| compound | theory | Mo-H distance in the transition state (breaking bond) [Å] | magnitude of the transition state's imaginary frequency (rigid slab) [cm-1] | net Bader charge on the adsorbate in the transition state [e] | zero-point correction to the forward barrier [eV] |
|---|---|---|---|---|---|
| elementary step MoH(CO)₃* + * → Mo(CO)₃* + H* on Mo(110) | rev-vdW-DF2 | 3.03 | 694 | -2.85 | -0.05 |
| the reaction MoHCp2* → MoCp2* + H* on Si-terminated Mo3Si(110) | rev-vdW-DF2 | 2.26 | 648 | -0.15 | -0.11 |